Calculations on Tl4AgInTe4 in I222 with DFT (PBEsol) yield a magnetic moment per atom of 0.0 Bohr magnetons per atom.

With r2SCAN+U, we obtain for CrScF$_{5}$ in C2/c, #15 a magnetic moment per atom of 0.0 Bohr magnetons per atom.